Simulation summary

According to LDA (VWN), ZrLuPSe (space group R3m) has a mean density of states in a window of roughly ±0.2 eV centred on E$_F$ of 0.301 states/eV per atom and an avg. Fermi velocity v$_F$ of 3.266 10⁵ m/s.
At the DD-r2SCANH level, Nb$_3$K$_2$CsO$_9$ (space group P3m1) shows a computed E$_{gap}$ of 4.57 eV.
At the DFT (PBEsol) level, PbV2O6 (space group C2/m) shows a lowest ω$_{opt}$(Γ) (< 0 if imaginary) of 59.99 cm^-1.
According to DFT (PBEsol), Ni$_4$TiSc (space group F$\bar{4}$3m) (remark: without LO-TO splitting) has a highest Γ-point phonon frequency of 381 cm^-1.
At the WC level, Nb$_2$ZrN (space group P4/nmm) shows a computed E$_{gap}$ of 0.00 eV.
At the DFT (PBEsol) level, Ni$_3$Si (space group I4/mmm) shows a mean atomic volume of 10.4 Å³ per atom.
According to r2SCAN meta-GGA, ZnCd$_2$Mg$_3$Te$_6$ (space group P3m1) (remark: without LO-TO splitting) has a highest Γ-point phonon frequency of 279 cm^-1.
According to HSE06 hybrid DFT, ordered Cs$_{0.5}$Rb$_{0.5}$AlS$_2$ (space group C2) has a computed E$_{gap}$ of 4.43 eV.
At the r2SCAN meta-GGA level, Sc2Ge2S7 (space group C2/m) shows a mean first-shell distance ⟨R⟩ for the S site of 2.210 angstrom.
According to r2SCAN meta-GGA, TaAsO$_5$ (space group P4/nmm) (-3.6% uniaxial strain along [110], other dimensions held) has a ⟨d$_{NN}$⟩ of 1.709 angstrom and a shortest O–neighbor distance in the first coordination shell of 1.661 angstrom.
According to DFT (PBEsol), Cd$_4$CsP$_3$ (space group P4/mmm) has a reciprocal of the direction-averaged inverse hole effective mass of 0.199 m_e, a Hill shear modulus of 17.93 GPa, a VRH Young's modulus of 45.65 GPa, a C$_{11}$ of 84.89 GPa and a C$_{12}$ of 18.78 GPa.
At the HSE06 hybrid DFT level, ordered Cd$_{0.5}$Hg$_{0.25}$Zn$_{0.25}$Se (space group Cm) shows a computed minimum direct band gap of 1.098 eV.
At the DFT (PBEsol) level, AlNiMnTi (space group F$\bar{4}$3m) shows a C$_{44}$ of 104.8 GPa, a ν (Hill average) of 0.268, a speed of sound (longitudinal, polycrystalline) of 7.146 km/s, a v$_t$ (polycrystal) of 4.022 km/s and an elastic Debye temperature θ$_D$ of 577.9 K.
At the DFT (PBEsol) level, VLiSe$_3$ (space group Cm) shows a computed minimum direct band gap of 0.762 eV.
According to HSE06 hybrid DFT, PbLaSbO$_6$ (space group P312) (-1% biaxial strain in the (11-20) plane) has a computed minimum direct band gap of 3.828 eV.
According to r2SCAN+rVV10, TiPtSi (space group F-43m) (remark: doubtful: it includes the strain energy of another functional's geometry) has a total energy with respect to the Pnma structure of 31.56 meV atom⁻¹.
According to PBEsol on HSE06 bands with spin–orbit coupling, Sc2InN3 (space group Immm) (+3% uniaxial strain along [100]) has an electron mobility averaged over all directions at 300 K of 256.8 cm² V⁻¹ s⁻¹, an electron mobility along the stress direction at 300 K of 278.3 cm² V⁻¹ s⁻¹, an electron mobility μ$_e$ at 300 K averaged over directions normal to the stress axis of 246.1 cm² V⁻¹ s⁻¹, a directionally averaged hole mobility at 300 K of 121.8 cm² V⁻¹ s⁻¹, a hole mobility along the stress direction at 300 K of 59.67 cm² V⁻¹ s⁻¹ and a mean hole mobility transverse to the applied stress at 300 K of 152.9 cm² V⁻¹ s⁻¹.
According to r2SCAN+D3(BJ), ordered Mg$_{0.6}$Zn$_{0.4}$Te (space group I$\bar{4}$m2) (+1.5% uniaxial strain along [001]) has a computed E$_{gap}$ of 2.22 eV.
At the PET-OMat-S (machine-learned potential) level, CuPd$_2$Hf (space group I4/mmm) shows a bulk modulus of 163 GPa.
According to PET-OMat-S (machine-learned potential), Ta$_5$V$_3$ (space group P4/mmm) has a C$_{44}$ of 20.83 GPa, a ν (Hill average) of 0.427, a speed of sound (longitudinal, polycrystalline) of 3.993 km/s, a v$_t$ (polycrystal) of 1.428 km/s and an elastic Debye temperature θ$_D$ of 189.7 K.
According to PET-OMAD-S (machine-learned potential), ordered GaAs$_{0.5}$Sb$_{0.5}$ (space group R$\bar{3}$m) has a Hill shear modulus of 22.49 GPa, a VRH Young's modulus of 60.51 GPa, a C$_{11}$ of 103.7 GPa, a C$_{12}$ of 45.96 GPa, a C$_{13}$ of 52.10 GPa and a C$_{33}$ of 81.44 GPa.
At the r2SCAN meta-GGA level, CaF2-type NiSi$_2$ shows an enthalpy of formation of -0.35 eV per atom. When it is measured, the formation enthalpy is -94.5 kJ/mol (298 K).
At the DFT (PBEsol) level, PbB2SeS3 (space group C2) shows a speed of sound (longitudinal, polycrystalline) of 4.165 km/s, a v$_t$ (polycrystal) of 2.318 km/s and an elastic Debye temperature θ$_D$ of 285.9 K.
According to LDA (VWN), Ag$_3$Mo (space group Pmmm) (remark: doubtful) has an avg. Fermi velocity v$_F$ of 3.389 10⁵ m/s.